We ran r2SCAN on Fe<sub>9</sub>Nb<sub>2</sub>Zr (R-3m) and found that its magnetic moment per atom is 1.55 μ_B/atom. When Sc<sub>3</sub>Y<sub>4</sub> (R-3) is calculated with r2SCAN, the magnetic moment per atom is 0.28 μ_B/atom. We ran r2SCAN on Ba<sub>2</sub>CrH<sub>6</sub> (Fm-3m) and found that its magnetic moment per atom is 0.35 μ_B/atom. We ran r2SCAN on Mg<sub>4</sub>O<sub>24</sub>Sc<sub>3</sub>Si<sub>8</sub> (P2) and found that its magnetic moment per atom is 0.00 μ_B/atom. When Br<sub>8</sub>KPu<sub>2</sub>Tl (P2/m) is calculated with r2SCAN+U, the magnetic moment per atom is 0.00 μ_B/atom. We ran r2SCAN+U on CrO<sub>12</sub>Sr<sub>4</sub>Ta<sub>3</sub> (Im-3m) and found that its magnetic moment per atom is 0.05 μ_B/atom. When AgF<sub>6</sub>LiRh (P-31c) is calculated with r2SCAN, the magnetic moment per atom is 0.11 μ_B/atom. When Cu<sub>2</sub>NiTe<sub>4</sub>Zn (I-42m) is calculated with r2SCAN+rVV10, the magnetic moment per atom is 0.00 μ_B/atom. We ran r2SCAN on La<sub>7</sub>Y<sub>3</sub> (Immm) and found that its magnetic moment per atom is 0.00 μ_B/atom. We ran r2SCAN+U on CuHg(SeO3)2 (P21/c) and found that its magnetic moment per atom is 0.00 μ_B/atom. When CuO<sub>4</sub>Y<sub>2</sub> (Cmce) is calculated with r2SCAN, the magnetic moment per atom is 0.00 μ_B/atom. When Ga<sub>2</sub>MnO<sub>8</sub>Pu (Cmmm) is calculated with r2SCAN, the magnetic moment per atom is 0.42 μ_B/atom. We ran r2SCAN on Ge<sub>13</sub>MnPSi<sub>17</sub> (Pm) and found that its magnetic moment per atom is 0.00 μ_B/atom. We ran r2SCAN on O<sub>12</sub>YZr<sub>5</sub> (P1) and found that its magnetic moment per atom is 0.06 μ_B/atom. We ran r2SCAN on Cr<sub>4</sub>MoPt (F-43m) and found that its magnetic moment per atom is 0.00 μ_B/atom. When LiPuS<sub>4</sub>U (Imma) is calculated with r2SCAN+rVV10, the magnetic moment per atom is 0.29 μ_B/atom.